Calculations on the (100) ferroelectric orthorhombic HfO$_2$ surface (7.8 Å thin film) with PET-MAD-S 1.6 (machine-learned potential) yield a γ$_{surf}$ of 1.5 J/m2.